Simulation summary

Within LDA (VWN), Bi2Te3-type In2Te3 [R-3m] is found to have an electronic DOS in a window of about ±0.2 eV centered on the Fermi energy of 0.322 states/eV per atom. Within optB88-vdW, Ca1 Cr1 O2 [P4/mmm] (remark: not the ground state) is found to have an electronic DOS in a window of about ±0.2 eV centered on the Fermi energy of 0.589 states/eV per atom, an average v<sub>F</sub> of 2.430 10⁵ m/s and a largest single-site spin moment (m<sub>max</sub>) of 2.680 μB. Within HSE06 hybrid DFT, CoLi7 [Fm-3m] (remark: not the ground state) is found to have an electronic DOS in a window of about ±0.2 eV centered on the Fermi energy of 0.388 states/eV per atom, a spin polarization P close to the Fermi level of -1.15 % and a largest single-site spin moment (m<sub>max</sub>) of 2.073 μB. Within DFT (PBEsol), Co4 Ge1 Si3 Ta2 [Amm2] is found to have an electronic DOS in a window of about ±0.2 eV centered on the Fermi energy of 0.503 states/eV per atom. Within HSE06 hybrid DFT, Bi1 Lu4 S4 Sb1 [P4/mmm] (on the lattice of Gd4BiSbS4) is found to have an electronic DOS in a window of about ±0.2 eV centered on the Fermi energy of 0.356 states/eV per atom. Co1 Pd2 [I4/mmm] was studied in rSCAN, where its electronic DOS in a window of about ±0.2 eV centered on the Fermi energy equals 0.718 states/eV per atom, its average v<sub>F</sub> equals 4.585 10⁵ m/s, its spin polarization P close to the Fermi level equals -59.77 % and its largest single-site spin moment (m<sub>max</sub>) equals 2.207 μB. CoS [P42/mmc] was studied in AM05, where its electronic DOS in a window of about ±0.2 eV centered on the Fermi energy equals 1.077 states/eV per atom and its average v<sub>F</sub> equals 2.398 10⁵ m/s. Hg2CdTe3 [I4/mmm] (on the lattice of Hg2ZnTe3) was studied in HSE06 hybrid DFT, where its electronic DOS in a window of about ±0.2 eV centered on the Fermi energy equals 0.372 states/eV per atom. Mo5 Nb4 Ti1 [P4/mmm] was studied in r2SCAN meta-GGA (remark: doubtful), where its electronic DOS in a window of about ±0.2 eV centered on the Fermi energy equals 0.834 states/eV per atom. Within DFT-LDA, Cu1 Rh8 [I4/mmm] (at 12 GPa) is found to have an electronic DOS in a window of about ±0.2 eV centered on the Fermi energy of 1.590 states/eV per atom. Co1 Mg5 Pd4 [P4/mmm] was studied in rMGGAC, where its electronic DOS in a window of about ±0.2 eV centered on the Fermi energy equals 0.363 states/eV per atom. Ga2 In1 [I4/mmm] (+2% biaxial strain in the (001) plane) was studied in r2SCAN+SOC, where its electronic DOS in a window of about ±0.2 eV centered on the Fermi energy equals 0.406 states/eV per atom and its average v<sub>F</sub> equals 14.03 10⁵ m/s. Zr2TaNbGe2 [Immm] (-2.4% biaxial strain in the (001) plane) was studied in r2SCAN meta-GGA (remark: doubtful: the average over energy may be far from the value at the Fermi level itself, and can even change the other way), where its electronic DOS in a window of about ±0.2 eV centered on the Fermi energy equals 0.424 states/eV per atom. Within r2SCAN+rVV10, Ir1 Ni3 Y2 [R-3m] is found to have an electronic DOS in a window of about ±0.2 eV centered on the Fermi energy of 0.883 states/eV per atom. Within DFT (PBEsol), Ag1 Co3 Nb1 Ni1 [R3m] (at 2 GPa) is found to have an electronic DOS in a window of about ±0.2 eV centered on the Fermi energy of 1.065 states/eV per atom, a spin polarization P close to the Fermi level of -43.36 % and a largest single-site spin moment (m<sub>max</sub>) of 0.847 μB. Mg2 O3 Ta1 [P-3m1] was studied in DFT-LDA, where its electronic DOS in a window of about ±0.2 eV centered on the Fermi energy equals 0.146 states/eV per atom. Within r2SCAN meta-GGA, C1 Cr1 Fe2 Sn1 [P4/mmm] is found to have an electronic DOS in a window of about ±0.2 eV centered on the Fermi energy of 0.656 states/eV per atom, a spin polarization P close to the Fermi level of -26.81 % and a largest single-site spin moment (m<sub>max</sub>) of 2.191 μB. Within r2SCAN meta-GGA, TaIr2In [P4/mmm] is found to have an electronic DOS in a window of about ±0.2 eV centered on the Fermi energy of 0.711 states/eV per atom and an average v<sub>F</sub> of 4.195 10⁵ m/s. Within N12, Cu2 La1 Li1 Ni2 [P-3m1] (+2% biaxial strain in the (10-10) plane) is found to have an electronic DOS in a window of about ±0.2 eV centered on the Fermi energy of 0.494 states/eV per atom, a total energy per atom referenced to zero strain of 3.560 meV atom⁻¹ and a direction-averaged in-plane stress σ<sub>ip</sub> (positive for tension) of 1.952 GPa. TiCu2Al [Fm-3m] was studied in r2SCAN meta-GGA, where its electronic DOS in a window of about ±0.2 eV centered on the Fermi energy equals 0.406 states/eV per atom, its average v<sub>F</sub> equals 5.191 10⁵ m/s, its G<sub>H</sub> equals 66.79 GPa, its Hill-averaged Young's modulus equals 174.4 GPa, its elastic stiffness constant C<sub>11</sub> equals 191.4 GPa and its elastic stiffness constant C<sub>12</sub> equals 128.4 GPa. Within vdW-DF2, S1 Se1 Te2 Zn4 [C2/m] is found to have an electronic DOS in a window of about ±0.2 eV centered on the Fermi energy of 0.316 states/eV per atom. Within r2SCAN meta-GGA, ordered Ta<sub>0.875</sub>Nb<sub>0.125</sub> [C2/m] is found to have an electronic DOS in a window of about ±0.2 eV centered on the Fermi energy of 1.308 states/eV per atom. Within r2SCAN meta-GGA, Cr3 Ru1 Ta2 [R-3m] is found to have an electronic DOS in a window of about ±0.2 eV centered on the Fermi energy of 1.336 states/eV per atom. VCo6Ge [P4/mmm] (-1.5% biaxial strain in the (001) plane) was studied in DFT (PBEsol), where its electronic DOS in a window of about ±0.2 eV centered on the Fermi energy equals 1.210 states/eV per atom, its spin polarization P close to the Fermi level equals -46.74 %, its largest single-site spin moment (m<sub>max</sub>) equals 1.386 μB, its total energy per atom referenced to zero strain equals 3.407 meV atom⁻¹ and its direction-averaged in-plane stress σ<sub>ip</sub> (positive for tension) equals -3.508 GPa. Within r2SCAN meta-GGA, Au1 Ba2 S6 Sc1 [Fm-3m] is found to have an electronic DOS in a window of about ±0.2 eV centered on the Fermi energy of 0.547 states/eV per atom. Fe2 Ni3 Pt1 V2 [I4mm] was studied in DFT-LDA, where its electronic DOS in a window of about ±0.2 eV centered on the Fermi energy equals 0.893 states/eV per atom, its spin polarization P close to the Fermi level equals -2.24 % and its largest single-site spin moment (m<sub>max</sub>) equals 2.342 μB. Within rMS-RPBEl, Cu1 Sb1 [P2<sub>1</sub>/m] is found to have an electronic DOS in a window of about ±0.2 eV centered on the Fermi energy of 0.406 states/eV per atom and an average v<sub>F</sub> of 9.723 10⁵ m/s. Cd1 Cu2 Sc4 Zn1 [R-3m] (-1.5% biaxial strain in the (0001) plane) was studied in HSE06 hybrid DFT, where its electronic DOS in a window of about ±0.2 eV centered on the Fermi energy equals 0.566 states/eV per atom, its total energy per atom referenced to zero strain equals 4.875 meV atom⁻¹ and its direction-averaged in-plane stress σ<sub>ip</sub> (positive for tension) equals -2.880 GPa. Within DFT-LDA, Ag1 Ta2 Te4 [P3m1] is found to have an electronic DOS in a window of about ±0.2 eV centered on the Fermi energy of 0.597 states/eV per atom. Ag1 Ge1 Rh2 [Fm-3m] was studied in vdW-DF3-opt2, where its electronic DOS in a window of about ±0.2 eV centered on the Fermi energy equals 0.420 states/eV per atom, its average v<sub>F</sub> equals 4.857 10⁵ m/s, its G<sub>H</sub> equals 14.24 GPa, its Hill-averaged Young's modulus equals 41.70 GPa, its elastic stiffness constant C<sub>11</sub> equals 244.0 GPa and its elastic stiffness constant C<sub>12</sub> equals 168.1 GPa. Sn1 W3 [Pm-3n] was studied in HSE06 hybrid DFT, where its electronic DOS in a window of about ±0.2 eV centered on the Fermi energy equals 0.434 states/eV per atom. Ge2 Ni1 Pt1 Si2 Zr4 [Cm] was studied in DFT-LDA, where its electronic DOS in a window of about ±0.2 eV centered on the Fermi energy equals 0.498 states/eV per atom.